DFT-r2SCAN gives an O atom (bonded to 1 In, 1 Ga and 1 Zn; 3.21 Å from the defect) at an O vacancy holding two H (charge 0; as two H on metals; the missing O was bonded to 2 In and 1 Zn; nearest metals In at 2.1 Å, In at 2.5 Å, Zn at 2.5 Å, Zn at 2.6 Å and Zn at 3.7 Å) in low-density amorphous InGaZnO4 (4.75 g/cm³) (remark: not checked against measurements; a learned potential made the glass; with the core hole its sign may differ) an O 1s binding energy shift in the initial-state approximation, relative to the O mean in the pristine film of 0.15 eV and an initial-state ΔBE(O 1s) vs. the same atom without the defect of 0.00 eV.